Formula; Method; Remark; Activation barrier from the adsorbed reactant [eV]
CF3C(O)CC(CF)O(a) → CF2C(O)CC(CF)O(a) + F(a) on the Cu(111) facet; optB88-vdW//rev-vdW-DF2; the same calculation in rev-vdW-DF2 missed its lab check; 0.75
MoO(OH)I2(a) → MoO2I2(a) + H(a) on the Mo(111) facet; rev-vdW-DF2; "this method missed its lab check; the barrier may be far too high, as the path may not begin at the reactant's lowest pose"; 1.78